DFT results

Within r2SCAN+rVV10, RbGdS₂ (No. 166) is found to have a root-mean-square displacement of Rb along one axis at 298 K of 0.121 angstrom, a root-mean-square displacement of Gd along one axis at 298 K of 0.084 angstrom and a root-mean-square displacement of S along one axis at 298 K of 0.091 angstrom.
CaTa2O6 (Pnma) was studied in r²SCAN, where its root-mean-square displacement of Ca along one axis at 298 K equals 0.080 angstrom, its root-mean-square displacement of Ta along one axis at 298 K equals 0.059 angstrom and its root-mean-square displacement of O along one axis at 298 K equals 0.075 angstrom.
Within r2SCAN+rVV10, RbCaAs (No. 129) is found to have a root-mean-square displacement of Rb along one axis at 298 K of 0.185 angstrom, a root-mean-square displacement of Ca along one axis at 298 K of 0.117 angstrom and a root-mean-square displacement of As along one axis at 298 K of 0.118 angstrom.
SrYAgSe2S (Cmcm) was studied in r²SCAN, where its root-mean-square displacement of Ag along one axis at 298 K equals 0.118 angstrom, its root-mean-square displacement of Sr along one axis at 298 K equals 0.119 angstrom, its root-mean-square displacement of Y along one axis at 298 K equals 0.091 angstrom, its root-mean-square displacement of Se along one axis at 298 K equals 0.097 angstrom and its root-mean-square displacement of S along one axis at 298 K equals 0.095 angstrom.
NbSbF₁₀ (No. 2) was studied in r2SCAN+rVV10, where its root-mean-square displacement of Nb along one axis at 298 K equals 0.130 angstrom, its root-mean-square displacement of Sb along one axis at 298 K equals 0.129 angstrom and its root-mean-square displacement of F along one axis at 298 K equals 0.172 angstrom.
Within r²SCAN, LiScS₂ (No. 166) is found to have a root-mean-square displacement of Li along one axis at 298 K of 0.164 angstrom, a root-mean-square displacement of Sc along one axis at 298 K of 0.085 angstrom and a root-mean-square displacement of S along one axis at 298 K of 0.084 angstrom.
Within r2SCAN+rVV10, ZnInGaSe₄ (No. 82) is found to have a root-mean-square displacement of Zn along one axis at 298 K of 0.117 angstrom, a root-mean-square displacement of In along one axis at 298 K of 0.109 angstrom, a root-mean-square displacement of Ga along one axis at 298 K of 0.103 angstrom and a root-mean-square displacement of Se along one axis at 298 K of 0.103 angstrom.
Cu(SCN)2 (P-1) was studied in r2SCAN+rVV10, where its root-mean-square displacement of Cu along one axis at 298 K equals 0.165 angstrom, its root-mean-square displacement of C along one axis at 298 K equals 0.149 angstrom, its root-mean-square displacement of N along one axis at 298 K equals 0.169 angstrom and its root-mean-square displacement of S along one axis at 298 K equals 0.162 angstrom.